DFT results

At the r2SCAN+rVV10 level, the antipolar Pbca polymorph of ZrO$_2$ containing 6.25% yttrium in its cation sublattice and 3.12% hydrogen in its anion sublattice (zero external stress, random alloy modelled by one Zr$_{30}$Y$_2$O$_{62}$H$_2$ SQS) shows a mean Bader charge on Y atoms of 2.22 e, a mean Bader charge on Zr atoms of 2.68 e, a mean Bader charge on O atoms of -1.35 e and a mean Bader charge on H atoms of -0.66 e.